Calculations on a Zn atom (bonded to 4 O; 3.60 Å from the defect) at an O vacancy holding one H (charge -1; as H on metal; the missing O was bonded to 2 In and 1 Zn; nearest metals In at 1.7 Å, Zn at 1.8 Å, In at 2.6 Å, Zn at 2.8 Å and In at 3.0 Å) in a-In-Zn-O (cation ratio In:Zn = 1:5) with HSE06 on r2SCAN geometries (remark: such values missed their lab check; a learned potential made the glass; it may ionize in a larger cell; metals trap two of the electrons, and in HSE06 such forms are almost never as stable as charge +1) yield a nuclear quadrupole coupling constant C_Q of ⁶⁷Zn of 17.3 MHz.

With LAK on r2SCAN geometries, we obtain for a Zn atom (bonded to 4 O; 3.18 Å from the defect) at interstitial H (charge +1; as a hydroxyl; nearest metals Ga at 2.4 Å, Zn at 2.6 Å, Zn at 2.9 Å, Ga at 3.2 Å and Zn at 3.2 Å) in a-Ga-Zn-O (cation ratio Ga:Zn = 1:1) (remark: such values missed their lab check; a learned potential made the glass; includes a lasting rearrangement of the glass) a nuclear quadrupole coupling constant C_Q of ⁶⁷Zn of 41.7 MHz.

With HSE06 on r2SCAN geometries, we obtain for a Zn atom (bonded to 3 O and 1 H; to 4 O without the defect; 1.76 Å from the defect) at an O vacancy holding two H (charge 0; as two H on metals; the missing O was bonded to 1 Ga and 3 Zn; nearest metals Zn at 2.0 Å, Ga at 2.2 Å, Zn at 2.3 Å, Zn at 2.3 Å and Ga at 3.3 Å) in amorphous Ga-Zn oxide (Ga:Zn = 1:2) (remark: such values missed their lab check; a learned potential made the glass; the sign means little, as η is near 1) a nuclear quadrupole coupling constant C_Q of ⁶⁷Zn of -32.2 MHz.

Calculations on a Zn atom (bonded to 3 O; 3.77 Å from the defect) at an O vacancy holding two H (charge +2; as one H on metal and a hydroxyl; the missing O was bonded to 3 In and 1 Zn; nearest metals In at 2.1 Å, In at 2.1 Å, Zn at 2.5 Å, In at 2.6 Å and Zn at 3.2 Å) in In-Ga-Zn oxide (amorphous, 2:1:3 metal atomic ratio) with r2SCAN (remark: such values missed their lab check; a learned potential made the glass) yield a nuclear quadrupole coupling constant C_Q of ⁶⁷Zn of 50.2 MHz and an electric field gradient asymmetry parameter of 0.71.

With LAK on r2SCAN geometries, we obtain for a Zn atom (bonded to 4 O; 2.38 Å from the defect) at an O vacancy (charge +2; the missing O was bonded to 4 Zn; nearest metals Zn at 2.2 Å, Zn at 2.4 Å, Zn at 2.5 Å, Zn at 2.8 Å and Zn at 3.5 Å) in a-In-Zn-O (cation ratio In:Zn = 1:3) (remark: such values missed their lab check; a learned potential made the glass) a nuclear quadrupole coupling constant C_Q of ⁶⁷Zn of 47.4 MHz.

Calculations on a Zn atom (bonded to 4 O; 3.08 Å from the defect) at interstitial H (charge -1; as a hydroxyl; nearest metals Zn at 2.4 Å, Zn at 2.5 Å, Zn at 2.5 Å, Zn at 2.8 Å and Zn at 3.1 Å) in a-Ga-Zn-O (cation ratio Ga:Zn = 1:5) with HSE06 on r2SCAN geometries (remark: such values missed their lab check; a learned potential made the glass; it may ionize in a larger cell; metals trap two of the electrons, and in HSE06 such forms are almost never as stable as charge +1) yield a nuclear quadrupole coupling constant C_Q of ⁶⁷Zn of 10.8 MHz.

Calculations on a Zn atom (bonded to 5 O at 2.04 to 2.25 Å) in a-In-Zn-O (cation ratio In:Zn = 1:2) (undefected host, quenched structure no. 7) with HSE06 on r2SCAN geometries (remark: such values missed their lab check; a learned potential made the glass) yield a nuclear quadrupole coupling constant C_Q of ⁶⁷Zn of 13.3 MHz.

Calculations on a Zn atom (bonded to 4 O at 1.97 to 1.98 Å) in a-Ga-Zn-O (cation ratio Ga:Zn = 2:1) (undefected host, quenched structure no. 8) with HSE06 on r2SCAN geometries (remark: such values missed their lab check; a learned potential made the glass) yield a nuclear quadrupole coupling constant C_Q of ⁶⁷Zn of -9.6 MHz.